Task: estimate the ωB97M-V//ωB97X-D3(BJ) result for gaseous MoCp(CO)⁺ (cation of: carbonyl(cyclopentadienyl)molybdenum).
Answer: spin multiplicity of the ground state 3

Q: What does r²SCAN+rVV10 give for the reaction Si-O + H2O → Si-OH + H-O of one molecule with one Si-O bond in Si₃₀C₁₀O₅₅H₃₀ model of organosilicate glass (SiCOH) with a methyl-to-silicon ratio of 1:3 (pre-reaction complex at a representative 1.6 Å Si–O bond, attacked Si coordinated by 4 O, leaving O by 2 Si at 145° to that bond) (remark: the glass is a bond-switching model)?
A: The attacked-Si Bader charge is 3.27 e, the Bader charge on the leaving O atom is -1.63 e, the Bader charge of the oxygen from the molecule is -1.25 e and the Bader charge of the transferred hydrogen is 0.63 e.

Q: What does HSE06 hybrid DFT give for vanadium on a lattice site in cubic diamond (carbon) (energetically preferred configuration in each charge state)?
A: The CTL (0/-1) referenced to the valence band edge, cell volume changed hydrostatically by -1.5% is 3.044 eV, the CTL (0/-1) referenced to the valence band edge, cell volume changed hydrostatically by +1.5% is 2.999 eV, the (0/-1) transition level above the valence band maximum under -2% biaxial (001) in-plane strain, for the lowest-energy orientation is 3.076 eV, the (0/-1) transition level above the valence band maximum under +2% biaxial (001) in-plane strain, for the lowest-energy orientation is 2.790 eV, the thermodynamic transition level (0/-1) relative to the valence band maximum, uniaxial stress along [110] giving -1% strain, energetically preferred orientation is 3.025 eV and the thermodynamic transition level (0/-1) relative to the valence band maximum, uniaxial stress along [110] giving +1% strain, energetically preferred orientation is 2.963 eV.

Task: estimate the DFT (PBEsol) result for tetragonal (P42/nmc) ZrO2 with Ba on 3.12% of the cation sites and compensating vacancies on 1.56% of the O sites (clamped to the polar phase's (001) plane at -3% biaxial strain, in its own lowest orientation, one quasi-random Zr31BaO63 cell) (remark: not checked against measurements).
Answer: minimum pseudocubic lattice parameter 4.901 Å, median of the three pseudocubic lattice parameters 5.118 Å and max(a_pc, b_pc, c_pc) 5.252 Å

Q: What does PBEsol on r²SCAN+rVV10 geometries give for a free-standing (100) film of 6 cation layers cut from body-centred tetragonal (P42/mnm) GaN (indexed using lattice parameters 5.5, 5.5 and 3.2 Å, 2×1 simulation cell, 2 H₂O per 35 Å² added to each of the two surfaces) (remark: the same calculation in r2SCAN+rVV10 missed its lab check)?
A: The surface formation energy (mean of both faces, relative to the crystal and free H2O at 0 K) is -0.5 J m-2 and the E_ads per H₂O on the clean slab (negative if exothermic) is -1.830 eV.

Task: estimate the a collision-limit estimate on PBE0-D3(BJ) result for the gas-phase reaction [GaH2(NEt2)]2 → 2 GaH2(NEt2) (remark: not checked against measurements).
Answer: upper limit of log10 k∞ (k∞ in s⁻¹) at 200 °C 0.1, upper limit of log10 k∞ (k∞ in s⁻¹) at 300 °C 3.7 and upper limit of log10 k∞ (k∞ in s⁻¹) at 400 °C 6.2

Q: What does LAK on r²SCAN geometries give for an In atom (neighbours O at 2.09, 2.10, 2.12, 2.16 and 2.24 Å; nearest metal In at 3.06 Å; 2.15 Å from the defect) at an O vacancy (charge +1; the missing O was bonded to 3 In and 1 Zn; nearest metals In at 1.8 Å, In at 2.2 Å, Zn at 2.2 Å, In at 2.8 Å and In at 3.6 Å) in amorphous oxide of In and Zn in the atomic ratio 2:1 (remark: not checked against measurements; a learned potential made the glass; it may ionize in a larger cell; the isotropic part lacks core polarization; this form is never the stable one in HSE06)?
A: The isotropic hyperfine constant A_iso of ¹¹⁵In is 303 MHz, the principal ¹¹⁵In hyperfine coupling constant of least magnitude is 278 MHz, the ¹¹⁵In A-tensor principal value (middle by absolute value) is 280 MHz and the largest-magnitude eigenvalue of the In-115 hyperfine matrix is 350 MHz.

Q: What does rev-vdW-DF2 with HSE06 band edges give for Mn in an interstitial position (Mnᵢ) in ordered Ge₀.₂₅Si₀.₇₅ in P4̄m2 (ordered alloy, elemental reference states for all atomic chemical potentials) (remark: a lower state may be missing; not checked against measurements)?
A: The defect formation enthalpy with the Fermi energy at midgap is 1.74 eV and the ground-state defect charge for E_F − E_V = E_g/2 is 1 e.

Q: What does r2SCAN meta-GGA give for an O atom (bonded to 2 Ga and 1 Zn; 3.55 Å from the defect) at an O vacancy (charge +2; the missing O was bonded to 1 In and 2 Ga; nearest metals Ga at 2.0 Å, In at 2.4 Å, Ga at 2.6 Å, Zn at 2.6 Å and In at 3.2 Å) in In-Ga-Zn oxide (amorphous, 1:2:1 metal atomic ratio) (remark: such values missed their lab check; a learned potential made the glass; includes a lasting rearrangement of the glass)?
A: The nuclear quadrupole coupling constant C_Q of ¹⁷O is 5.22 MHz and the electric-field-gradient (EFG) asymmetry η is 0.45.

Q: What does r2SCAN meta-GGA give for a freestanding (111) thin film (t = 0.21 nm) of copper in Fm3̄m (conduction along [101̄] at 300 K, thickness of 1 atomic plane) (remark: not checked against measurements)?
A: The ballistic Landauer conductance per unit width at μ − E_F = -0.2 eV is 3.50 G₀/nm, the ballistic Landauer conductance per unit width at μ − E_F = -0.1 eV is 3.54 G₀/nm, the ballistic Landauer conductance per unit width at μ − E_F = +0.1 eV is 3.62 G₀/nm and the ballistic Landauer conductance per unit width at μ − E_F = +0.2 eV is 3.65 G₀/nm.

Task: estimate the HSE06-D3//r²SCAN+rVV10 result for atomic F adsorbed on hydroxylated monoclinic HfO2(-111), with 2.3 terminal OH and 2.3 bridging OH per nm² (coverage of 0.76 × 10¹⁴ cm⁻²) (remark: not checked against measurements).
Answer: ΔE_ads (negative means binding) -2.55 eV and adsorption energy E_ads, with ½ E(F₂) as the adsorbate reference -1.78 eV

Task: estimate the r²SCAN+rVV10 result for wurtzite Al₀.₆₇Sc₀.₃₃N doped with 16.7% Ga on the cation sites (zero external stress, single Al₂₄Sc₁₆Ga₈N₄₈ SQS cell, lowest-lying free (unconstrained) switching path found, 48-f.u. cell).
Answer: transition-state cell volume normalised by the number of cation sites 23.62 Å3, c/a (TS) 1.530 and calculated E_gap (at the transition state) 3.3 eV

Task: estimate the r²SCAN+rVV10 result for phenol adsorbed on Si(100)-(2×1), with one OH and one H on each dimer, and every OH on the same side of the row (coverage 0.85 × 10¹⁴ cm⁻², molecular state).
Answer: net Bader charge of the adsorbate 0.01 e and adsorption-induced change in vacuum level, ΔE_vac 0.13 eV

Task: estimate the PBE0-D3(BJ) result for the gas-phase reaction Nb(NH2)5 → Nb(NH2)4 + NH2 (remark: not checked against measurements).
Answer: enthalpy of bond dissociation at 298 K 261.8 kJ/mol and reaction entropy at 298 K and 1 bar 164 J/(mol K)

Q: What does PBEsol + Boltzmann transport with a constant mean free path give for Bi2Ta3S6 in P63/mcm (r2SCAN structure) (remark: the same calculation in r2SCAN missed its lab check)?
A: The apparent carrier concentration from the magnitude of the mean Hall coefficient at 295 K is 0.397 ×10²² cm⁻³ and the Hall mobility per nanometre of carrier mean free path (T = 295 K) is 4.37 cm²/(V s).

Task: estimate the r2SCAN meta-GGA result for an O atom (bonded to 1 In and 2 Ga; 1.90 Å from the defect) at an O vacancy holding two H (charge +2; as one H on metal and a hydroxyl; the missing O was bonded to 2 In and 1 Ga; nearest metals Ga at 1.9 Å, In at 2.3 Å, In at 2.3 Å, Ga at 3.6 Å and In at 3.7 Å) in amorphous oxide of In and Ga in the atomic ratio 1:1 (remark: not checked against measurements; a learned potential made the glass; without the cell's charged background, about 0.2 eV higher per unit of positive charge; with the core hole its sign may differ).
Answer: O 1s BE shift (initial state only) vs. mean O BE of the defect-free film 0.52 eV and O 1s BE shift (initial state only, same atom, defective minus pristine) 0.47 eV